{"formula": "(10-12) Sc₃SiN₂ surface", "sg": "P6₃/mmc", "xc": "GGA-PBEsol", "work function [eV]": 3.09}
{"formula": "(1 1 3) MoW surface", "sg": "Cmmm", "xc": "r²SCAN", "work function [eV]": 4.18}
{"formula": "(0 1 0) Cu₂SiTe₂Se surface", "sg": "Imm2", "xc": "r2SCAN+rVV10", "work function [eV]": 4.73}
{"formula": "(2 1 1) Cu₂Mg₄La surface", "sg": "P4₂/mnm", "xc": "r²SCAN", "work function [eV]": 3.66}
{"formula": "(1 0 7) Pd₄La₃Sb₄ surface", "sg": "Immm", "xc": "r²SCAN", "work function [eV]": 3.84}
{"formula": "(2 2 1) TaTi₂Si₂ surface", "sg": "P4/mbm", "xc": "r²SCAN", "work function [eV]": 4.25}
{"formula": "(1 0 2) CuZr₄Si surface", "sg": "P4/mcc", "xc": "r²SCAN", "work function [eV]": 3.48}
{"formula": "(2 1 0) Zr₂HfO surface", "sg": "Pnna", "xc": "r²SCAN", "work function [eV]": 3.73}
{"formula": "(2 1 1) Ni₅GeSi surface", "sg": "P4/mmm", "case": "NSP calculation", "xc": "r²SCAN", "work function [eV]": 4.74}
{"formula": "Sr2GaN", "sg": "Pnma", "case": "(010) surface", "xc": "r²SCAN", "work function [eV]": 2.44}
{"formula": "TaNb2Au", "sg": "Cmmm", "case": "(001) surface", "xc": "r²SCAN", "work function [eV]": 4.04}
{"formula": "(1 1 0) MgY₂Ge₂ surface", "sg": "P4/mbm", "xc": "r²SCAN", "work function [eV]": 3.39}
{"formula": "(2 0 -1) Ta₂Te₃ surface", "sg": "C2/m", "xc": "optB86b-vdW", "work function [eV]": 4.79}
{"formula": "(0 2 1) LaPO surface", "sg": "Cmcm", "xc": "r²SCAN", "work function [eV]": 3.87}
{"formula": "Nb5Mo", "sg": "C2/m", "case": "(010) surface", "xc": "r²SCAN", "work function [eV]": 4.52}
{"formula": "(1 1 2) AlPtCa surface", "sg": "Pnma", "xc": "r²SCAN", "work function [eV]": 3.41}
{"formula": "Fe6CoSi", "sg": "P4/mmm", "case": "(112) surface", "xc": "r²SCAN", "work function [eV]": 4.81}
{"formula": "(0 0 1) HfSiP surface", "sg": "P4/nmm", "xc": "r2SCAN+rVV10", "work function [eV]": 5.25}
{"formula": "Pd8Au2Al", "sg": "C2/m", "case": "(010) surface", "xc": "r²SCAN", "work function [eV]": 4.99}
{"formula": "Er2Os", "sg": "Pnma", "case": "(010) surface", "xc": "r²SCAN", "work function [eV]": 3.02}
{"formula": "(1 1 2) Al₂Ca₂BaSi₂ surface", "sg": "Immm", "xc": "r²SCAN", "work function [eV]": 3.35}
{"formula": "(1 0 1) ZrHf₅N₆ surface", "sg": "C2/m", "xc": "r²SCAN", "work function [eV]": 2.15}
{"formula": "Sc2CdN", "sg": "P63/mmc", "case": "(10-10) surface", "xc": "r²SCAN", "work function [eV]": 3.30}
{"formula": "MgAg2Cd2", "sg": "C2/m", "case": "(001) surface", "xc": "r²SCAN", "work function [eV]": 4.07}